Computed values

Q: What does BEEF-vdW give for the PtTiSi$_{2}$ (010) surface (Pmn2$_{1}$) (t$_{film}$ = 5.6 Å)?
A: The N(E) within ~0.2 eV of E$_{F}$ is 0.719 states/eV per atom.

Task: estimate the HSE06 result for GaMnMg$_{14}$ (P$\bar{6}$m2).
Answer: largest atomic spin magnetic moment 4.633 μB

Q: What does vdW-DF-cx give for the neutral point defect V$_{P}$ (site 4 of 8) in Al$_{7}$GaP$_{8}$ (P3m1) (64-atom supercell) (remark: doubtful: the moment doesn't fit the electron count, so bands are partly filled on this k-mesh)?
A: The calculated widest band gap in the vicinity of the Fermi level is 0.501 eV and the calculated HOMO-LUMO gap is 0.000 eV.

Q: What does PBEsol give for the neutral point defect Cu$_{Pd}$ (next to 2 Bi, 2 Cu and 8 Pd) in BiCuPd$_{6}$ (P4/mmm) (32-atom supercell)?
A: The N(E) within ~0.4 eV of E$_{F}$ is 0.836 states/eV per atom.